Calculated properties

Compound	Space group	Case	Theory	Remark	Result
Th2S2SeH2	R-3m	two-dimensional (2D) nanosheet, 1L	rVV10	-	formation energy from the elements -1.49 eV/atom
Mg8AuAl2	Immm	neutral Au vacancy defect, 44-atom supercell, referenced to the pure elements	DFT (r2SCAN)	-	E_form 2.22 eV
LaNb2Ni9	C2/m	-	DFT (r2SCAN)	-	unit cell dimension a 8.358 Å; lattice constant b 4.825 Å; c lattice constant 8.333 Å
PoBiBr	P3m1	two-dimensional (2D) nanosheet, 1L	MS0	-	CBM effective mass 0.13 mₑ
YAu5	F-43m	neutral Y vacancy defect, 24-atom host supercell	hybrid DFT (HSE06)	-	N(E) within ~0.4 eV of EF 0.361 states/eV per atom
Co3Pt4Ni	I4/mmm	neutral Co vacancy defect (next to 4 Ni and 8 Pt), 32-atom host supercell	DFT (r2SCAN)	-	avg. 1NN radial relaxation around the defect (+ outward, − inward) -0.026 Å; maximum host-atom displacement 0.048 Å
RuAl2	I4/mmm	Sb substituting for Ru, 1 in 9	WC	doubtful: the moment doesn't fit the electron count, so bands are partly filled on this k-mesh	total magnetic moment per cell 0.882 Bohr magnetons; highest spin moment of any atom 0.161 Bohr magnetons
Fe6CoPtNi4	Cm	neutral Ni-on-Fe antisite (site 2 of 6), 36-atom cell	DFT (r2SCAN)	-	N(E) within ~0.4 eV of EF 0.697 states/eV per atom; spin polarisation in the vicinity of the Fermi level -61.62 %; total magnetic moment per cell 64.48 Bohr magnetons; highest spin moment of any atom 3.091 Bohr magnetons
Sc5MoN6 (010) surface	C2/m	slab thickness = 14.0 Å	DFT-PBEsol	-	surface energy per unit area 2.64 J/m2
TaMn2Si (110) surface	Fm-3m	slab thickness = 6.2 Å	DFT (r2SCAN)	doubtful	workfunction 4.57 eV
Pt5SnP	P4/mmm	Pd substituting for Pt (11-fold site), 1 in 20	DFT (r2SCAN)	-	N(E) within ~0.4 eV of EF 0.351 states/eV per atom
InGeTe3	R-3	sheet, 1 layer	HSE06+D3	-	average distance from each atom to its closest neighbor 2.626 Å; geometric thickness (center to center of the outermost atoms) 3.794 Å; unit cell dimension a 7.122 Å
Rb3KAg2P2	Pm	Cd replacing Ag, substitution level 1/8	DFT (r2SCAN)	-	ΔE_sub 0.86 eV
RbHS	R3m	-	RS-DDH	-	calculated width of the largest electronic gap close to EF 5.848 eV; calculated E_gap (HOMO-LUMO) 5.848 eV
Nb4SiC2	Cmcm	-	mBEEF	-	N(E) within ~0.4 eV of EF 0.393 states/eV per atom
Rb3K2CuP2	R-3m	-	hybrid DFT (HSE06)	-	mean atomic volume 31.3 A^3/atom